Formula & Space group & Case & Functional & Work function φ [eV] \\
\hline
Sc5O2 & C2/c, no. 15 & (22-1) slab & r2SCAN & 3.33 \\
GaMg6Ge2 & Immm, no. 71 & (110) slab & r2SCAN & 3.56 \\
NiTi3C & Cmcm, no. 63 & (010) slab, no spin & r2SCAN & 3.91 \\
Pt5Y & P6/mmm, no. 191 & (30-31) slab & r2SCAN & 4.75 \\
PbRh2Ba2 & Immm, no. 71 & (114) slab & r2SCAN & 2.19 \\
YCoSi2 & Cmcm & (101) surface, no spin & r2SCAN & 4.30 \\
Ir5RhV2 & P4/mmm, no. 123 & (111) slab & r2SCAN & 4.80 \\
Heusler GaZrNi2 & - & (110) slab, no spin & r2SCAN+rVV10 & 3.94 \\
Sc4Se5S & C2/m & (201) surface & r2SCAN+rVV10 & 6.14 \\
FeHf3N & Cmcm, no. 63 & (023) slab & r2SCAN & 3.88 \\
m-Nb12O29 & - & (001) slab & r2SCAN & 3.27 \\
NiZrGe2 & P4/nmm, no. 129 & (112) slab, no spin & PBEsol & 4.39 \\